First-principles data

Calculations on the elementary step *Si2H6 → *SiH3SiH2 + *H on Si-terminated C54-TiSi2(111) in the presence of 3.7 preadsorbed N(CH3)2 per nm² (cell cross-section 1.36 nm^2) with r2SCAN+rVV10//rev-vdW-DF2 (remark: the same calculation in rev-vdW-DF2 missed its lab check on clean surfaces' barriers; an adsorbed state may be short-lived; it may split as it lands; the layer rearranges into a higher form than its reference, and a lower one may exist; the barrier may be far too high, as the top wasn't joined to the reactant; no saddle, as the path falls straight to the products) yield a maximum energy along the proposed reaction path, relative to the adsorbed reactant of 0.84 eV. Calculations on the reaction SiHCl* → SiCl* + H* on Si-terminated hexagonal MoSi2(10-11) with RPBE//rev-vdW-DF2 (remark: an earlier saddle may be higher; no saddle was found on the path) yield a maximum energy along the proposed reaction path, relative to the adsorbed reactant of 0.06 eV. Calculations on the reaction Ta(HCl)(NH2)Cl3* → Ta(NH2)Cl3* + HCl* on N-terminated ε-TaN(10-11) with r2SCAN+rVV10//rev-vdW-DF2 (remark: the same calculation in rev-vdW-DF2 missed its lab check; freeing the products takes more than this barrier; no saddle, and the path may rise further; a reactant or product has no intact minimum) yield a maximum energy along the proposed reaction path, relative to the adsorbed reactant of 0.00 eV. Calculations on the reaction Zn(Me-amd)(C2H5)* → Zn(C2H5)* + Me-amd* on Ir(111) (Me-amd: N,N'-dimethylacetamidinate) with r2SCAN+rVV10//rev-vdW-DF2 (remark: the same calculation in rev-vdW-DF2 missed its lab check; no saddle was found on the path) yield a maximum energy along the proposed reaction path, relative to the adsorbed reactant of 0.16 eV and a barrier along the proposed path, relative to the gas-phase reactant of -3.45 eV. With optB88-vdW//rev-vdW-DF2, we obtain for the loss of one I atom from adsorbed BHI to the Mo(110) surface, leaving BH* and I* (remark: the same calculation in rev-vdW-DF2 missed its lab check; no saddle, as the path falls straight to the products) a maximum energy along the proposed reaction path, relative to the adsorbed reactant of 0.00 eV. Calculations on Si3H8* dissociation to SiH3SiH2* + SiH3* on NbSi2(10-12)-Si with optB88-vdW//rev-vdW-DF2 (remark: the same calculation in rev-vdW-DF2 missed its lab check; it probably has a faster way to split; no saddle was found on the path) yield a maximum energy along the proposed reaction path, relative to the adsorbed reactant of 0.00 eV and a barrier along the proposed path, relative to the gas-phase reactant of -1.12 eV. Calculations on the reaction RuO2* → RuO* + O* on Ru(0001) precovered with 15.7 Si per nm² (1.02 nm² cell) with optB88-vdW//rev-vdW-DF2 (remark: the same calculation in rev-vdW-DF2 missed its lab check on clean surfaces' barriers; the layer is metastable; no saddle was found on the path) yield a maximum energy along the proposed reaction path, relative to the adsorbed reactant of 0.11 eV, a peak energy of the proposed pathway relative to the adsorbed products at infinite separation of 0.52 eV and a barrier along the proposed path, relative to the gas-phase reactant of -6.24 eV. Calculations on dissociation of adsorbed SiClI into adsorbed SiCl and an adsorbed I atom on Si-terminated IrSi(011) (axes b < a < c) with r2SCAN+rVV10//rev-vdW-DF2 (remark: the same calculation in rev-vdW-DF2 missed its lab check; no saddle, as the path falls straight to the products) yield a maximum energy along the proposed reaction path, relative to the adsorbed reactant of 0.31 eV. Calculations on the reaction Ta(CH3)* → Ta* + CH3* on Si-terminated TaSi2(10-12) with RPBE//rev-vdW-DF2 (remark: an earlier saddle may be higher; no saddle, and the path may rise further; the top lies below the separated reactants or products) yield a maximum energy along the proposed reaction path, relative to the adsorbed reactant of 0.52 eV. Calculations on the reaction AlCpI2* → AlI2* + (Cp)* on Al-terminated γ-TiAl(110) with r2SCAN+rVV10//rev-vdW-DF2 (remark: the same calculation in rev-vdW-DF2 missed its lab check; no saddle was found on the path; the slab's lower magnetic state isn't used) yield a maximum energy along the proposed reaction path, relative to the adsorbed reactant of 0.86 eV and a barrier along the proposed path, relative to the gas-phase reactant of -1.02 eV. With optB88-vdW//rev-vdW-DF2, we obtain for Si3H8* → SiH3SiHSiH3* + H* on Co/Si-terminated CoSi(100) (remark: the same calculation in rev-vdW-DF2 missed its lab check; an adsorbate has partly split; it probably has a faster way to split; no saddle was found on the path) a maximum energy along the proposed reaction path, relative to the adsorbed reactant of 0.31 eV. Calculations on Al(CH3)3I* → Al(CH3)2I* + CH3* on Al/Sc-terminated Al3Sc(111) with r2SCAN+rVV10//rev-vdW-DF2 (remark: the same calculation in rev-vdW-DF2 missed its lab check; an adsorbate has partly split; no saddle, as the path falls straight to the products) yield a maximum energy along the proposed reaction path, relative to the adsorbed reactant of 0.46 eV. Calculations on the reaction W(CH3)4* → W(CH3)3* + CH3* on Si-terminated tetragonal WSi2(112) with RPBE//rev-vdW-DF2 (remark: no saddle, as the path falls straight to the products) yield a maximum energy along the proposed reaction path, relative to the adsorbed reactant of 0.02 eV. With optB88-vdW//rev-vdW-DF2, we obtain for Al(CH3)2* dissociation to Al(CH3)* + CH3* on Al3Ti(110)-Al (remark: the same calculation in rev-vdW-DF2 missed its lab check; no saddle, as the path falls straight to the products; the top lies below the separated reactants or products) a maximum energy along the proposed reaction path, relative to the adsorbed reactant of 0.05 eV. Calculations on CoH(PF3)2* → CoH(PF3)* + PF3* on Al/Co-terminated CoAl(110) with r2SCAN+rVV10//rev-vdW-DF2 (remark: the same calculation in rev-vdW-DF2 missed its lab check; the energy of spin polarization is rev-vdW-DF2's; the program warned about an electronic state; may be too high, as its change with spin is borrowed; no saddle, as the path falls straight to the products; the slab's lower magnetic state isn't used; the top lies below the separated reactants or products) yield a maximum energy along the proposed reaction path, relative to the adsorbed reactant of -0.11 eV. Calculations on decomposition of adsorbed WO(CH3)Cl3 to adsorbed WOCl3 and adsorbed CH3 on the W(110) surface with RPBE//rev-vdW-DF2 (remark: no saddle, as the path falls straight to the products; further bonds break past the saddle) yield a maximum energy along the proposed reaction path, relative to the adsorbed reactant of 0.10 eV.